Computed values

| compound | system | theory | remark | result |
|---|---|---|---|---|
| a-SiO2 with an OH site density of 4.1 sites/nm² | reaction [C6H6O3P]* + Ru(tmm)(CO)3 → [C6H6O3P]Ru(tmm)(CO)2* + CO (Ru(tmm)(CO)3 = tricarbonyl(trimethylenemethane)ruthenium) at a full inhibitor layer of phenylphosphonic acid (bound by PhPO3H2 + OH* → PC6H6O3* + H2O; 3.4 per nm²), less one molecule per cell,, supercell area 1.45 nm², p_gas = 10 Pa | transition-state theory on ωB97M-V//r2SCAN+rVV10 | not checked against measurements; an unconfirmed saddle; one patch of a glass that a learned potential made; the slab has a lower form; with estimated vibrations | Arrhenius activation energy Ea with the adsorbed state as initial state, T = 250 °C 1.66 eV; decadic logarithm of the rate coefficient in s⁻¹ for reaction out of the adsorbed state at 250 °C -2.8; log10 of the reverse rate constant in s⁻¹ at 250 °C 6.6; log10 of the reaction probability at 250 °C -13.0 |
| clean copper (111) surface | tetrakis(dimethylamido)hafnium adsorbed on a full inhibitor layer of isopropanol (bound by iPrOH → C3H7O* + ½ H2; 3.4 per nm²), less one molecule per cell,, 1.48 nm² supercell | transition-state theory on r2SCAN+rVV10 | not checked against measurements; with estimated vibrations | molecular desorption activation energy from the local Arrhenius slope at 250 °C 0.88 eV; log10 of the prefactor of molecular desorption in s⁻¹ at 250 °C 19.1; log10 k_des (k_des in s⁻¹) for desorption of the intact molecule at 150 °C 8.6; log10 k_des (k_des in s⁻¹) for desorption of the intact molecule at 250 °C 10.6; log10 k_des (k_des in s⁻¹) for desorption of the intact molecule at 350 °C 12.0 |
| O-WF5*-bearing amorphous HfO2 surface with 6.7 OH per nm², made by O-H* + WF6 → O-WF5* + HF | H2 adsorbed, supercell area 1.19 nm², p_gas = 10 Pa | transition-state theory on r2SCAN+rVV10 | not checked against measurements; one patch of a glass that a learned potential made; the precursor's own reaction is doubtful | log10 of the equilibrium site occupancy (fraction of sites) by the intact molecule at 250 °C, neglecting reactions -7.9 |
| clean ruthenium (10-10) surface | inhibitor layer of aniline (bound by aniline → C6H6N* + ½ H2), 0.92 nm² supercell | rev-vdW-DF2//r2SCAN+rVV10 | r2SCAN+rVV10 missed its lab check on layers' densities and losses; its electronic state is in doubt; this form may be reached only by further steps | differential reaction energy per molecule between coverages of 0 and 1.1 nm⁻² -2.96 eV |
| clean tungsten (110) surface | reaction HfI4 → HfI4* (between the inhibitors) at a full inhibitor layer of pyridine (bound by pyridine → C5H4N* + ½ H2; 4.7 per nm²), less one molecule per cell,, supercell area 1.48 nm², p_gas = 10 Pa | transition-state theory on rev-vdW-DF2//r2SCAN+rVV10 | not checked against measurements; from a constrained structure, not a true saddle; the inhibitors move aside, over an unknown barrier; the top may be a constrained point on the way into the layer; with estimated vibrations | decadic logarithm of the rate coefficient in s⁻¹ for reaction out of the adsorbed state at 250 °C 10.6 |
| bare TiN(100) | reaction C2H6ClSi* → CH3* + CH3ClSi* at a full inhibitor layer of dichlorodimethylsilane (bound by SiMe2Cl2 → SiC2H6Cl* + Cl*; 1.7 per nm²), 1.78 nm² cell | r2SCAN+rVV10 | - | Bader charge of the reacting Ti atom at the transition state 1.83 e; Bader charge of the reacting Si atom at the transition state 2.06 e; Bader charge of the reacting C atom at the transition state -0.52 e |